Simulation summary

r2SCAN with HSE06 band edges gives a P interstitial in sinoite (Si2ON2) (using elemental reference phases for the atomic chemical potentials) (remark: a lower state may be missing; not checked against measurements) a formation energy (EF = Eg/2) of 4.89 eV and a thermodynamically stable charge state at EF = E_VBM + Eg/2 of 0.00 e.

rev-vdW-DF2 with HSE06 band edges predicts that F substituting for N in Si2CN4 (space group No. 41) (Wyckoff site 8b, CN = 1 (C), d_avg = 1.21 Å, elemental reservoirs) (remark: not converged with the cell's size; not checked against measurements) has a formation energy (EF = Eg/2) of -1.71 eV and a thermodynamically stable charge state at EF = E_VBM + Eg/2 of 0.00 e.

r2SCAN with HSE06 band edges gives interstitial Zn in BN (space group F-43m) (with the pure elements as reservoirs) (remark: a lower state may be missing; not checked against measurements) a formation energy (EF = Eg/2) of 14.60 eV and a thermodynamically stable charge state at EF = E_VBM + Eg/2 of 2 e.

r2SCAN with HSE06 band edges predicts that a W interstitial in InAl7N8 (space group No. 8) (ordered compound, μi set to the pure elements) (remark: a lower state may be missing; not checked against measurements) has a formation energy (EF = Eg/2) of 8.29 eV and a thermodynamically stable charge state at EF = E_VBM + Eg/2 of 2 e.